{"formula": "TiZrS₄", "sg": "No. 10", "case": "-1.5% biaxial strain in the (100) plane", "xc": "LDA", "strain energy [meV/atom]": 5.446, "direction-averaged in-plane stress σip (positive for tension) [GPa]": -2.597}
{"formula": "Ga₃In₃PSb₅", "sg": "No. 6", "case": "+2.4% uniaxial strain along [001], other dimensions held", "xc": "r2SCAN", "strain energy [meV/atom]": 5.031, "uniaxial stress (tension positive) [GPa]": 2.261}
{"formula": "C1b MnNiSb", "case": "+0.75% biaxial strain in the (001) plane", "xc": "PET-OMat-S (machine-learned potential)", "strain energy [meV/atom]": 0.921, "direction-averaged in-plane stress σip (positive for tension) [GPa]": 1.162}
{"formula": "Sm₃LaN₄", "sg": "No. 221", "case": "-1.2% uniaxial strain along [110]", "xc": "PET-OMat-S (machine-learned potential)", "strain energy [meV/atom]": 1.680, "uniaxial stress (tension positive) [GPa]": -2.677}
{"formula": "Al₃In₄P₅As₂", "sg": "No. 160", "case": "+3% uniaxial strain along [11-20], other dimensions held", "xc": "r2SCAN", "strain energy [meV/atom]": 8.461, "uniaxial stress (tension positive) [GPa]": 3.677}
{"formula": "A15 Nb₃Si", "case": "-1.5% biaxial strain in the (001) plane", "xc": "PET-OMat-S (machine-learned potential)", "strain energy [meV/atom]": 5.021, "direction-averaged in-plane stress σip (positive for tension) [GPa]": -3.737}
{"formula": "Au3Ag2Zn", "sg": "Cmmm", "case": "-1.5% uniaxial strain along [100]", "xc": "PET-MAD-S 1.6 (machine-learned potential)", "strain energy [meV/atom]": 0.586, "uniaxial stress (tension positive) [GPa]": -0.709}
{"formula": "Ta6NbWC4N4", "sg": "Fmm2", "case": "+1% uniaxial strain along [010]", "xc": "PET-OMat-S (machine-learned potential)", "strain energy [meV/atom]": 1.796, "uniaxial stress (tension positive) [GPa]": 5.139}
{"formula": "In4Al3Sb2As5", "sg": "R3m", "case": "-2.4% biaxial strain in the (10-10) plane", "xc": "PBEsol", "strain energy [meV/atom]": 10.20, "direction-averaged in-plane stress σip (positive for tension) [GPa]": -2.570}
{"formula": "ZnCd₄STeSe₃", "sg": "No. 5", "case": "+2.4% uniaxial strain along [010]", "xc": "PBEsol", "strain energy [meV/atom]": 1.426, "uniaxial stress (tension positive) [GPa]": 0.749}
{"formula": "Sc5Ag4Zn", "sg": "P4/mmm", "case": "-3% uniaxial strain along [110]", "xc": "r2SCAN", "remark": "doubtful", "strain energy [meV/atom]": 4.873}
{"formula": "θ-CuAl₂", "case": "+2.4% biaxial strain in the (100) plane, other dimensions held", "xc": "SevenNet-0 (machine-learned potential)", "strain energy [meV/atom]": 9.154, "direction-averaged in-plane stress σip (positive for tension) [GPa]": 3.865}